Simulation summary

* Ir₂CoMo₂Si₄ (Imm2): r²SCAN formation energy from the elements -0.37 eV/atom
* alpha-TeO₂: LDA (remark: doubtful: it includes the strain energy of another functional's geometry) formation energy from the elements -1.37 eV/atom [expt.: formation enthalpy = -77.3 kcal/mol (298 K)]
* orthorhombic FeSi₂: optB88-vdW (remark: doubtful: it includes the strain energy of another functional's geometry) formation energy from the elements -0.34 eV/atom [expt.: formation enthalpy = -18.6 kcal/mol (298 K)]
* thortveitite-type Sc2Ge2O7 (C2/m): HSE06 formation energy from the elements -2.67 eV/atom